Fe5Co2Ni intermetallic (space group I4/mmm, #139); DFT (PBEsol); theoretical Eg: 0.0 eV